Simulation summary

* Mn3VTe8 (space group R-3m): r2SCAN+rVV10 exfoliation energy 23.4 meV/Å², exfoliation energy 98 meV/atom, exfoliation energy from a better stacking 25.1 meV/Å², layer states at Fermi level 0.41 per eV per atom, layer work function 5.01 eV
* trigonal BiNiTe (space group P3m1): r2SCAN+rVV10 exfoliation energy 41.0 meV/Å², exfoliation energy 181 meV/atom, layer states at Fermi level 0.33 per eV per atom, layer step in vacuum level 0.75 eV, layer thickness between outermost nuclei 2.51 Å
* Mg3ZnCl8 (space group R-3m): r2SCAN+rVV10 exfoliation energy 11.7 meV/Å², exfoliation energy 44 meV/atom, layer ionisation energy 8.37 eV, layer electron affinity 2.99 eV
* FeWTe2 (space group P3m1): r2SCAN+rVV10 exfoliation energy 26.1 meV/Å², exfoliation energy 86 meV/atom, layer step in vacuum level 0.32 eV, layer thickness between outermost nuclei 3.70 Å